Simulation summary

At the LAK on r2SCAN geometries level, a Ga atom (bonded to 4 O; 2.44 Å from the defect) at an O vacancy holding one H (charge -1; as H on metal; the missing O was bonded to 2 In and 2 Ga; nearest metals In at 1.5 Å, Zn at 1.7 Å, In at 2.3 Å, Ga at 2.8 Å and Ga at 3.7 Å) in In-Ga-Zn oxide (amorphous, 4:2:3 metal atomic ratio) (remark: such values missed their lab check; a learned potential made the glass; metals trap two of the electrons, and in HSE06 such forms are almost never as stable as charge +1) shows a ⁷¹Ga quadrupolar coupling constant C_Q of 19.6 MHz.
According to LAK on r2SCAN geometries, a Ga atom (bonded to 4 O; 3.77 Å from the defect) at interstitial H (charge -1; as H on metal; nearest metals Zn at 1.6 Å, Zn at 1.7 Å, Zn at 2.4 Å, Zn at 2.8 Å and Ga at 3.5 Å) in a-Ga-Zn-O (cation ratio Ga:Zn = 2:1) (remark: such values missed their lab check; a learned potential made the glass; usually not the lowest form at this charge; includes a lasting rearrangement of the glass) has a ⁷¹Ga quadrupolar coupling constant C_Q of 22.3 MHz.